Computed values

Mo2C (Pbcn) by SCAN → volume 12.3 Å³/atom